DFT results

| Compound | System | Theory | Remark | Work function of the uncoated surface [eV] |
|---|---|---|---|---|
| unmodified aluminum (111) | ordered monolayer of the amine C10H6F17N (R-NH2 → RNH2*, R = 1H,1H,2H,2H-perfluorodecyl), 2.9 molecules per square nanometre, with 1 in the computational cell | optB88-vdW on rev-vdW-DF2 geometries | not checked against measurements; noisy by about 0.05 eV | 4.20 |